Simulation summary

- GaS/SnS bilayer: HSE06 with r2SCAN's spin-orbit shift calculated band gap Eg of SnS 2.126 eV, calculated band gap Eg of GaS 3.297 eV
- TiSb2(110)/B13C2(0001) interface: r2SCAN+rVV10 separation work 3.09 J/m², d_min (film–substrate) 2.22 angstrom, contact potential Vc -0.67 eV
- MoSeS/Mo0.75W0.25S2 bilayer: r2SCAN+rVV10 adhesion energy 17.60 meV/Å^2, interlayer distance 3.388 angstrom, interface dipole energy 0.027 eV
- crystalline TaTiN2/amorphous HfSiO4 interface, with 4.5 O/nm² at the interface: r2SCAN (remark: a learned potential made the glass; this method failed its lab check) effective gate work function φm,eff 5.159 eV
- junction between Al0.625Ga0.375N and AlN (substrate: AlN(0001)): HSE06 with spin–orbit coupling band offset CBM(AlN) − CBM(Al0.625Ga0.375N) 0.644 eV, calculated band gap Eg of Al0.625Ga0.375N 4.692 eV, calculated band gap Eg of AlN 5.636 eV
- NaCl(100)/OsP2(010) interface: r2SCAN+rVV10 separation work 0.28 J/m², d_min (film–substrate) 2.77 angstrom, interface dipole potential -1.26 eV
- Ag(111)/corundum-structured Al2O3(01−12) interface: r2SCAN+rVV10 (remark: this method failed a lab check: a work of adhesion's change between two substrates) ideal work of separation (W_sep) 0.86 J/m², metal–substrate work of adhesion Wa (not exceeding 2σ_metal) 0.86 J/m², equilibrium contact angle 108 degrees [experimental value: Ag on Al2O3: work of adhesion = 0.435 J/m² (polycrystal, solid metal, sintered at 700 C in H2)]
- SrSe(100)/HfSe3(001) stack: r2SCAN+rVV10 with HSE06 band edges band offset VBM(SrSe) − VBM(HfSe3) 0.20 eV, band offset CBM(SrSe) − CBM(HfSe3) 2.31 eV